Computed values

r²SCAN gives a (210) slab of rutile CuF₂ (P4₂/mnm) a surface energy of 0.30 J/m².
r²SCAN gives a (001) slab of Na₂Mg₂Al(PO₄)₃ (Iba2) (remark: may be polar) a surface energy of 1.59 J/m².
r2SCAN+U predicts that Be2Mn3O8 (R-3m) has a largest atomic moment of 2.57 μB, a magnetisation of 0.00 T and a lead of parallel spins over the best other order of -6 meV per magnetic atom.
r²SCAN predicts that GeN (Cmc2₁) has a volume of 14.9 Å³ per atom.
vdW-DF-cx gives Ta₃SeS₈ (P2₁/m) a density of 6.72 g/cm³ and a states at Fermi level of 0.236 per eV per atom.
r²SCAN predicts that B1 BaTe has a formation energy of -2.12 eV per atom. Experimentally, BaTe (Fm-3m) has a formation enthalpy of -269.6 kJ/mol, or -1.397 eV/atom.
r²SCAN predicts that gold indium oxide (AuInO₂) (R-3m) (temperature: 300, carriers: electrons, doping: 19) has a mobility of electrons at 300 K by AMSET along the second-best axis of 168 cm²/(V s), a share of polar phonons in the pure crystal's scattering of electrons at 300 K of 86 %, a rate at which polar phonons scatter electrons in the pure crystal at 300 K of 20.2 per ps, a mobility with 10¹⁹ electrons per cm³ at 300 K by AMSET of 84 cm²/(V s), a conductivity with 10¹⁹ electrons per cm³ at 300 K by AMSET of 134 S/cm and a peak power factor with electrons at 300 K by AMSET along the best axis of 6.2 μW/(cm K²).
r2SCAN+U predicts that thallium titanium vanadium oxide (TlTiVO₅) (Pna2₁) has a shear modulus of 34 GPa and a Young's modulus of 84 GPa.
r²SCAN predicts that magnesium gallium titanium nitride (MgGaTiN₃) (Cc) has a density of 4.22 g/cm³, an energy above competing phases of 89 meV/atom and a cohesive energy of 5.11 eV/atom.
TASK gives Si3P3H (Pnma) a calculated excess of the least direct gap over the band gap in TASK of 0.08 eV.
r²SCAN gives zirconium tungsten nitride (Zr₃W₄N₁₂) (P4/nbm) a volume of 13.4 Å³ per atom.
r²SCAN predicts that LiSi3B6 (Cmce) has a bulk modulus of 140 GPa.
r²SCAN predicts that lithium vanadium boride (LiV₃B₈) (P6/mmm) (spin-orbit: if heavy) has a logarithmic mean energy of the phonons that couple in r2SCAN, with any correction for spin-orbit coupling of 44.5 meV and a product of λ and the phonons' mean square energy in r2SCAN, with any correction for spin-orbit coupling of 903 meV².
r2SCAN+D4, from the optical spectrum predicts that PtAuTe4 (P-3m1) (wavelength: 633, thickness: 10) has a plasma energy of the free electrons of 4.21 eV.
HSE06 gives Y₂Bi₄O₈Te (P4/mmm) a calculated band gap of 0.89 eV.
r2SCAN+rVV10 gives barium bismuth oxide (BaBi₂O₄) (C2/c) a calculated least direct gap of 3.17 eV.